Q: What does RPBE//rev-vdW-DF2 give for Rh(CH2CHCH2)(CO)2* → Rh(CO)2* + CH2CHCH2* on Rh(211) with 1.9 CH2CHCH2/nm² preadsorbed (slab area 1.07 × 10⁻¹⁴ cm² per cell) (remark: the layer rearranges into a higher form than its reference, and a lower one may exist)?
A: The forward activation barrier from the adsorbed reactant is 0.09 eV and the transition-state energy referenced to the vapour-phase reactant is -0.85 eV.

Task: estimate the rev-vdW-DF2 result for the reaction CH3CH2OH* → CH3CH2O* + H* on Mo(110) precovered with 1.7 C6H6 per nm² (1.75 nm² cell) (remark: this method missed its lab check on clean surfaces' barriers).
Answer: forward activation barrier from the adsorbed reactant 0.12 eV and activation energy of the reverse reaction from the separately adsorbed products 1.79 eV

Q: What does optB88-vdW//rev-vdW-DF2 give for the reaction Ru(acac)2(CO)2* → Ru(acac)2(CO)* + CO* on Al-terminated RuAl(100) precovered with 2.5 CH3 per nm² (1.61 nm² cell, acac: acetylacetonate) (remark: the same calculation in rev-vdW-DF2 missed its lab check on clean surfaces' barriers)?
A: The forward activation barrier from the adsorbed reactant is 0.85 eV.

Task: estimate the optB88-vdW//rev-vdW-DF2 result for the reaction N2H4* → NH2NH* + H* on Ir(211) precovered with 1.6 hfac per nm² (1.82 nm² cell, hfac: hexafluoroacetylacetonate) (remark: the same calculation in rev-vdW-DF2 missed its lab check on clean surfaces' barriers).
Answer: forward activation barrier from the adsorbed reactant 1.07 eV and activation energy of the reverse reaction from the separately adsorbed products 1.03 eV

Q: What does RPBE//rev-vdW-DF2 give for the reaction SiBr2I2* → SiBrI2* + Br* on Mo/Si-terminated tetragonal MoSi2(110) (remark: the barrier may be too low, as DFT didn't follow the whole path)?
A: The forward activation barrier from the adsorbed reactant is 0.23 eV and the transition-state energy referenced to the vapour-phase reactant is -1.09 eV.

Q: What does rev-vdW-DF2 give for AlClI3(ads) → AlI3(ads) + Cl(ads) on Al-terminated NiAl(100) (remark: this method missed its lab check; an adsorbate has partly split)?
A: The forward activation barrier from the adsorbed reactant is 0.19 eV.

Q: What does r2SCAN+rVV10//rev-vdW-DF2 give for the reaction Me-amd* → CH3NC(CH3)NCH2* + H* on Ru(10-15) precovered with 3.0 O per nm² (1.35 nm² cell, Me-amd: N,N'-dimethylacetamidinate) (remark: the same calculation in rev-vdW-DF2 missed its lab check on clean surfaces' barriers)?
A: The forward activation barrier from the adsorbed reactant is 0.59 eV, the activation energy of the reverse reaction from the separately adsorbed products is 0.71 eV and the change in transition-state energy from the clean surface, with both energies relative to the gas is 0.27 eV.

Q: What does rev-vdW-DF2 give for the reaction AlI3* → AlI2* + I* on Al-terminated Ni2Al3(10-11) (remark: this method missed its lab check; it probably has a faster way to split)?
A: The forward activation barrier from the adsorbed reactant is 0.25 eV and the transition-state energy referenced to the vapour-phase reactant is -2.67 eV.

Q: What does rev-vdW-DF2 give for the reaction Zr(N(CH3)2)(Cp)* → Zr(Cp)* + N(CH3)2* on Al-terminated D023-ZrAl3(110) (remark: this method missed its lab check; the barrier may be too low, as DFT didn't follow the whole path)?
A: The forward activation barrier from the adsorbed reactant is 1.02 eV.

Task: estimate the RPBE//rev-vdW-DF2 result for dissociation of adsorbed CH2NC into adsorbed CH2 and CN on Al/Cu-terminated η2-CuAl(001) (axis setting b < c < a).
Answer: forward activation barrier from the adsorbed reactant 1.05 eV

Q: What does RPBE//rev-vdW-DF2 give for AlH(CH3)2(ads) → Al(CH3)2(ads) + H(ads) on acac-precovered (2.5 nm⁻²) Al/Sc-terminated Al3Sc(111) (2.03 nm² cell, acac: acetylacetonate) (remark: the layer rearranges into a higher form than its reference, and a lower one may exist; the top lies below the separated reactants or products)?
A: The forward activation barrier from the adsorbed reactant is -0.37 eV, the activation energy of the reverse reaction from the separately adsorbed products is 0.30 eV and the transition-state energy referenced to the vapour-phase reactant is -1.03 eV.

Task: estimate the rev-vdW-DF2 result for fluorine loss from adsorbed TiF4 (TiF4* → TiF3* + F*) on the Si/Ti-terminated C54-TiSi2(131) slab with bulk axes a < b < c (remark: this method missed its lab check; the barrier may be too low, as DFT didn't follow the whole path).
Answer: forward activation barrier from the adsorbed reactant 0.30 eV and transition-state energy referenced to the vapour-phase reactant -2.26 eV

Q: What does r2SCAN+rVV10//rev-vdW-DF2 give for SiH3N(CH3)2* → N(CH3)2* + SiH3* on silicon-terminated tetragonal WSi2(112) with 9.6 preadsorbed CO/nm² (slab area 1.24 × 10⁻¹⁴ cm² per cell) (remark: the same calculation in rev-vdW-DF2 missed its lab check on clean surfaces' barriers; the surface itself rearranges; the layer rearranges into a lower form than its reference; an adsorbed state may be short-lived; the layer has a lower arrangement that the search missed; counts from the reactant's rearranged layer; the top may be too high, as its layer is in a higher form than the reactant's; the search may have missed a lower arrangement of the layer; may include a further rebuilding of the surface; the layer is metastable)?
A: The forward activation barrier from the adsorbed reactant is 1.35 eV.